First-principles data

W2S3Se (P1), Cl substituting for S (site 2 of 3), 1 in 18; r2SCAN+D3(BJ); substitutional energy 1.6 eV
Ga7P4As2Sb (R3m), Mg substituting for Ga (site 3 of 7), 1 in 21; r2SCAN+SOC (remark: doubtful: it includes the strain energy of another functional's geometry); substitutional energy -0.1 eV
NiAs-type SnCu (P63/mmc), Ni substituting for Cu, 1 in 16; GGA-PBEsol; substitutional energy -0.6 eV
trigonal C1 N4 Nb3 V2 (P3m1), Bi at the Nb position (Bi_Nb) (site 1 of 3), 1 in 12; r²SCAN; substitutional energy 7.5 eV
In2Ga3Al3P8 (Pm), Cd substituting for In (site 1 of 2), 1 in 4; GGA-PBEsol; substitutional energy 1.0 eV
orthorhombic Au1 La2 Pd4 Sb3 (C222), Pt at the Pd position (PtPd) (site 2 of 3), 1 in 12; r²SCAN (remark: doubtful: it includes the strain energy of another functional's geometry); substitutional energy 0.0 eV
Sc4AsTe3 (Cmmm), Ni substituting for As, 1 in 4; HSE; substitutional energy 2.2 eV
HgZn3SeTe3 (Amm2), Ga substituting for Zn (next to 1 Se and 3 Te), 1 in 12; GGA-PBEsol; substitutional energy 0.8 eV
monoclinic Cl2 Si1 Sr3 (C2/m), Se at the Cl position (SeCl), 1 in 10; GGA-PBEsol; substitutional energy 0.0 eV
rhombohedral double perovskite Ba₂BiTaO₆, Zr at the Bi position (ZrBi), 1 in 4; HSE (remark: doubtful: it includes the strain energy of another functional's geometry); substitutional energy -5.0 eV
monoclinic Ir1 O5 Sr1 Zn1 (C2/c), Cd at the Zn position (CdZn), 1 in 4; BEEF-vdW (remark: doubtful: it includes the strain energy of another functional's geometry); substitutional energy 1.3 eV
LaZnNiGe2 (I-4m2), Au substituting for Zn, 1 in 5; GGA-PBEsol; substitutional energy 0.1 eV
monoclinic copper germanium telluride (Cu₂GeTe₃) (Cm), B at the Ge position (BGe), 1 in 5; r²SCAN; substitutional energy 0.9 eV
hexagonal dinickel germanide (Ni₂Ge) (P6₃/mmc), Sn at the Ge position (SnGe), 1 in 12; r2SCAN+SOC; substitutional energy 0.6 eV
monoclinic As3 Br1 O6 Pb2 (P2₁/m), Si at the As position (SiAs) (site 1 of 3), 1 in 12; PET-OMat-S (machine-learned potential); substitutional energy -1.8 eV
Sr2SnO4 (P42/ncm), Ba substituting for Sr, 1 in 8; GAM (remark: doubtful: it includes the strain energy of another functional's geometry); substitutional energy 0.2 eV
monoclinic Bi2 Cs1 K1 Pb2 (Cm), As at the Bi position (AsBi), 1 in 12; HSE; substitutional energy 0.1 eV
Fe5Al8 (I-43m), Ni substituting for Fe (12-fold site), 1 in 10; GGA-PBEsol; substitutional energy -0.2 eV
tetragonal Au1 Ga2 Mn1 Rh4 (P4/mmm), Hg at the Ga position (HgGa) (next to 4 Au and 8 Rh), 1 in 8; GGA-PBEsol; substitutional energy 1.4 eV
cubic Fe13 Ge3 (Pm3̄m), Co at the Ge position (CoGe), 1 in 6; r2SCAN+rVV10; substitutional energy -0.5 eV
trigonal As1 Ga2 In1 Sb2 (P3m1), Sn at the Sb position (SnSb) (next to 1 Ga and 3 In), 1 in 8; PET-OMat-S (machine-learned potential); substitutional energy 0.5 eV
rhombohedral Co1 Mo2 Ni1 Si2 (R3m), Zn at the Si position (ZnSi) (4-fold site), 1 in 8; r2SCAN+rVV10+SOC (remark: doubtful: it includes the strain energy of another functional's geometry); substitutional energy 0.6 eV
monoclinic Ag1 Bi1 Zn1 (C2/m), Cu at the Zn position (CuZn), 1 in 8; GGA-PBEsol; substitutional energy 0.1 eV
hexagonal Ga2 Hf6 Ru1 (P6̄2m), Ge at the Ga position (GeGa), 1 in 6; GGA-PBEsol; substitutional energy -0.7 eV